Computed values

We ran DFT-r2SCAN on La2AgAlB9 (space group I4/mmm) and found that its shear modulus is 100 GPa and its Young's modulus is 242 GPa.

We ran learned potential, on a structure that it relaxed and DFT didn't on the (011) face of CoGeAs (space group P2$_1$/c, #14) (slab: large) and found that its adsorption energy of H by a learned potential, on a structure that it relaxed and DFT didn't is -0.07 eV, its adsorption energy of S by a learned potential, on a structure that it relaxed and DFT didn't is -1.02 eV and its adsorption energy of H less that of S by a learned potential, on a structure that it relaxed and DFT didn't is 0.94 eV.

When the (101) face of Sn$_3$Pt$_2$Mg (space group P4$_2$/mcm, #132) is calculated with DFT-r2SCAN, the surface energy is 0.86 J/m².

When AlY$_5$Te$_4$ (space group C2/m, #12) is calculated with DFT-r2SCAN, the bulk modulus is 58 GPa.

We ran vdW-DF-cx on IrSrBa (space group P2$_1$/m, #11) and found that its barrier to sliding is 1.87 meV/Å² and its barrier to sliding, at the harder gap if there are two is 1.87 meV/Å².

We ran DFT-r2SCAN on OsRu$_3$P$_4$ (space group Pm, #6) and found that its largest atomic moment is 0.26 μB, its magnetisation is 0.02 T, its size of the spin polarisation at Fermi level is 34 % and its lead of parallel spins over the best other order is -8 meV per magnetic atom.

We ran r²SCAN+rVV10 on the (10$\bar{1}$0) face of Sn$_3$La$_5$Se (space group P6$_3$/mcm, #193) and found that its surface energy is 1.06 J/m².

When Nb$_3$Sc$_6$C$_8$ (space group P$\bar{3}$1m, #162) is calculated with DFT-PBEsol, the bulk modulus is 183 GPa.

We ran DFT-r2SCAN on Ni$_8$Co (space group I4/mmm, #139) and found that its energy of formation is -0.01 eV per atom.

We ran DFT-HSE06 on Al$_3$ZnGeN$_5$ (space group P1, #1) and found that its theoretical least direct gap is 4.25 eV.

When the (001) surface of BaPdGa6 (space group P4/mmm) is calculated with r²SCAN+rVV10, the surface energy is 1.14 J/m².

When Cr5Si3 (space group I4/mcm) is calculated with DFT-r2SCAN, the density is 5.86 g/cm³, the energy above competing phases is 26 meV/atom, the cohesive energy is 4.12 eV/atom and the states at Fermi level is 0.53 per eV per atom. Experimentally, Cr5Si3 (I4/mcm) has a density of 5.9 g/cm³ (tetragonal, from X-rays).

When tungsten(VI) fluoride (WF$_6$) (space group Pnma, #62) is calculated with a fit to the RPA's screening (on r²SCAN's bands), the inverse range of the screening is 1.40 Å⁻¹.

When MoNbO$_4$ (space group P2$_1$, #4) is calculated with DFT-r2SCAN, the bulk modulus is 256 GPa.

When Eu$_2$La (space group R$\bar{3}$m, #166) is calculated with r²SCAN+rVV10, the energy of formation is 0.00 eV per atom.

When Ga$_8$In$_9$Cu$_{18}$GdO$_{36}$ (space group P1, #1) is calculated with DFT-r2SCAN (remark: the magnetic order is undecided), the net moment is 0.10 μB per atom.

When SrO$_3$ (space group Aea2, #41) is calculated with DFT-r2SCAN, the density is 3.95 g/cm³, the energy above competing phases is 71 meV/atom and the cohesive energy is 4.09 eV/atom.

We ran DFT-r2SCAN on the (0001) face of SnPd$_2$Ba (space group P6$_3$/mmc, #194) (another cut) and found that its surface energy is 0.84 J/m².

We ran DFT-r2SCAN on HfSc$_2$O$_5$ (space group Cmc2$_1$, #36) and found that its net moment is 0.00 μB per atom.

We ran r²SCAN+rVV10 on AlBe$_7$AsTe$_7$ (space group Pmm2, #25) and found that its shear modulus is 43 GPa and its Young's modulus is 104 GPa.

When Ir$_5$Ce$_2$Ba (space group R$\bar{3}$m, #166) is calculated with DFT-r2SCAN, the theoretical band gap is 0.00 eV.

We ran DFT-r2SCAN on iron rhodium (FeRh) (space group P4/nmm, #129) and found that its density is 9.93 g/cm³, its energy above competing phases is 130 meV/atom, its cohesive energy is 5.16 eV/atom and its states at Fermi level is 0.55 per eV per atom.

We ran DFT-r2SCAN on Nb$_5$C$_4$N (space group I4/m, #87) and found that its net moment is 0.00 μB per atom.

When germanium monoarsenide (GeAs) (space group C2/m, #12) is calculated with DFT-r2SCAN, the volume is 27.2 Å³ per atom.